First-principles data

We ran PET-OMat-S (machine-learned potential) on Mg$_4$PdBi (#15) (remark: without LO-TO splitting) and found that its top optical phonon is 275 cm⁻¹.
We ran PET-OMat-S (machine-learned potential) on Sc$_3$CAs (#63) (remark: without LO-TO splitting) and found that its top optical phonon is 515 cm⁻¹.
We ran DFT-r2SCAN on Fe$_2$Al (#141) (remark: without LO-TO splitting) and found that its top optical phonon is 376 cm⁻¹.
We ran DFT-PBEsol on YBO$_2$Se (#36) (remark: without LO-TO splitting) and found that its top optical phonon is 1477 cm⁻¹.